First-principles data

Within r2SCAN meta-GGA, TiAl3 [Cmmm] is found to have a lattice constant a of 5.466 Å, a lattice constant b of 8.263 Å and a lattice constant c of 2.823 Å.